Simulation summary

According to r2SCAN+rVV10, an As atom (bonded to 3 Pd of the surface) of reacted AsH3 (split into As (on Pd) and 3 × H (on Pd)) on clean Pd(111) (adsorbate coverage of 0.95 per nm²) (remark: other products may be lower) has a minimum As–Pd bond distance to the substrate of 2.32 Å, an As-Pd bond length to surface (max) of 2.35 Å and a vertical distance above the highest heavy atom of the adsorbate-free surface of 1.7 Å.